Calculated properties

Within GFN1-xTB (tight binding), WMo₃S₈ in P-6m2, No. 187 (remark: doubtful: it relaxed to a cell whose proportions differ from the given one's by over 8%) is found to have a volume of 17.6 Å³/atom.

HfZr₂NbO₈ in I-4, No. 82 (-2% uniaxial strain along [001]) was studied in DFT-LDA, where its calculated band gap equals 0.00 eV.

Within PBE+U, Mn₃Tl₂Te₆O₁₈ in P-1, No. 2 is found to have a net moment of 0.17 μB/atom.

Ba₂LaTaO₆ in C2/m, No. 12 was studied in DFT-LDA, where its calculated smallest direct gap equals 3.688 eV.

PbSi₄Ge₅ in I-4m2, No. 119 was studied in PET-OMAD-S (machine-learned potential), where its volume equals 23.0 Å³/atom.

Within WC, an ultrathin sheet of tin monoxide (SnO) (+2% uniaxial strain in its plane, at right angles to a shortest lattice vector) is found to have a calculated band gap of 2.44 eV.

Within r²SCAN+rVV10, NaB in P6₃/mmc, No. 194 is found to have a volume of 14.9 Å³/atom.

Within SevenNet-0 (machine-learned potential), AuBi3 in P4/mmm is found to have an energy relative to the Fm-3m structure of -68.56 meV/atom.

Within DFT (PBEsol), WMo3O12 in Pm (remark: doubtful: it includes the strain energy of another functional's geometry) is found to have an energy of formation of -1.97 eV/atom.

Within r2SCAN meta-GGA, ScB3N4 in Pmm2 is found to have a density of states within about 0.2 eV of the Fermi level of 0.092 states/eV per atom.

Within GW (G0W0@PBE), InGaBN3 in Cm is found to have a calculated smallest direct gap of 2.249 eV.

Within r2SCAN meta-GGA, HfNb₂VC₄ in R3m, No. 160 is found to have an energy of formation of -0.76 eV/atom.

Within DFT (PBEsol), In₃ScN₄ in P3m1, No. 156 is found to have a hole mass (harmonic mean over directions) of 0.308 m_e.

Al₄Se₃S in P3m1, No. 156 was studied in rev-vdW-DF2, where its calculated band gap equals 1.16 eV.

TiAl₂ in Cmmm, No. 65 (+1.2% uniaxial strain along [100]) was studied in DFT (PBE) (remark: without LO-TO splitting), where its top optical phonon equals 347 cm-1.

Within AM05, CdZnO₂ in P4/mmm, No. 123 is found to have a volume of 11.6 Å³/atom.

RbKAl₂Br₈ in Cmmm, No. 65 was studied in r²SCAN+rVV10, where its volume equals 31.8 Å³/atom.

Within DFT (PBEsol), YAlN₂ in P4/mmm, No. 123 is found to have a calculated smallest direct gap of 0.501 eV.

Al2AsSb in F-43m (-0.5% biaxial strain in the (001) plane) was studied in MACE-MPA-0 (machine-learned potential), where its energy relative to the unstrained cell equals 0.321 meV/atom and its mean in-plane stress, positive in tension equals -0.393 GPa.

AgCrTiS₄ in P2/m, No. 10 was studied in DFT (PBE), where its density of states within about 0.2 eV of the Fermi level equals 0.127 states/eV per atom, its spin polarisation near the Fermi level equals 19.79 % and its largest spin moment on one atom equals 3.016 μB.

LiAsF6 in R-3 (+1.6% biaxial strain in the (0001) plane, other dimensions held) was studied in SCAN, where its calculated band gap equals 6.37 eV.

W₂MoSi₆ in C222, No. 21 (-0.5% biaxial strain in the (010) plane) was studied in PET-MAD-S 1.6 (machine-learned potential), where its energy relative to the unstrained cell equals 1.040 meV/atom and its mean in-plane stress, positive in tension equals -2.447 GPa.

An ultrathin sheet of WSSe (+1.2% biaxial strain in its plane) was studied in PET-OMAD-S (machine-learned potential), where its energy relative to the unstrained cell equals 4.665 meV/atom and its mean in-plane stress, positive in tension equals 2.045 N/m.

ZrTa6C7 in R-3m (at 8 GPa) was studied in DFT (PBEsol), where its change in volume equals -2.302 %.